HSE06 hybrid DFT gives tetragonal MnGeO4 (#109) a HSE06-calculated average altermagnetic (AM) splitting of opposite-spin bands of 0.049 eV.

r2SCAN meta-GGA gives GaRuO3 (P-3m1) an E_form of -1.23 eV atom⁻¹.

r²SCAN+rVV10 gives InTaF8 (P-1) a V/N of 16.1 Å³ per atom.

r²SCAN+rVV10 gives Cu2SiTe3 (Imm2) a calculated bandgap of 0.00 eV.

r2SCAN meta-GGA gives monoclinic SmHoMn2Fe2Ge2C2 (#8) an E_form of -0.40 eV atom⁻¹.

r2SCAN meta-GGA predicts that tetragonal TaMoCo4ZnGa (#123) has a bulk elastic modulus of 219 GPa.

HSE06 hybrid DFT gives triclinic La2NI3 (#2) a calculated minimum vertical gap between the valence and conduction bands of 3.70 eV.

PBEsol+DMFT at 300 K with a fixed double counting predicts that tetragonal Hf3V2C2 (#139) (double counting: fixed, bands: pbesol, kelvin: 300) has a percentage of magnetic-ion-derived states at the poorer edge of the DMFT gap Eg, reported as 0 if Eg is zero or set by a wide band of 0.00 %.

r2SCAN meta-GGA predicts that monoclinic NaSrNi2Ti8N12 (#12) has a calculated density of 4.95 g/cc, an E_hull (compound itself excluded from the hull) of 91 meV/atom, an E_coh per atom of 5.85 eV atom⁻¹ and an electronic density of states at the Fermi level N(EF) of 0.16 per eV per atom.

r2SCAN meta-GGA predicts that orthorhombic La2Si3 (#69) has a V/N of 25.4 Å³ per atom.

r2SCAN meta-GGA predicts that orthorhombic W2Fe6C (#65) has a highest magnetic moment on any atom of 2.77 μB, a magnetisation μ0M of 1.55 T, a magnitude of the spin polarisation P at the Fermi energy of 5 % and an energy advantage of parallel spin alignment over the best alternative arrangement of 40.5 meV per magnetic atom.

r²SCAN+rVV10 predicts that orthorhombic LaHfNbO5 (#29) has an E_form of -3.49 eV atom⁻¹.

r2SCAN meta-GGA gives cubic TaRe2Si (#225) a V/N of 14.7 Å³ per atom.

r2SCAN meta-GGA gives monoclinic W3Pb (#12) a V/N of 19.6 Å³ per atom.

r2SCAN meta-GGA predicts that tetragonal Ni6CuGa (#123) has a total magnetic moment per atom of 0.37 Bohr magnetons per atom.

r²SCAN+rVV10 gives NiMo6Te6 (C2/m) a highest magnetic moment on any atom of 1.04 μB, a magnetisation μ0M of 0.00 T, a magnitude of the spin polarisation P at the Fermi energy of 0.00 % and an energy advantage of parallel spin alignment over the best alternative arrangement of -16 meV per magnetic atom.